First-principles data

OH-terminated α-cristobalite SiO2(101) bearing 4.9 single Si–OH groups per square nanometer, surface O atom (bonded to Si, and to Si of the adsorbate; 0.3 Å below the adsorbate-free surface's top heavy atom) beside the adsorbed product of the step O-Si(OEt)3* + O3 → O-Si(OEt)2(OCHMe-OOOH)* (earlier: Si(OEt)4 binds at O-H and loses OEt as EtOH), coverage 0.61 per nm² by HSE06 ΔSCF on r2SCAN+rVV10 geometries (remark: its lab check passed, but had no case like this; the product may have lower forms) => BE(O 1s) relative to E_vac of the surface prior to adsorption (single-line experimental calibration) 538.20 eV, O 1s binding energy shift relative to the substrate peak 0.25 eV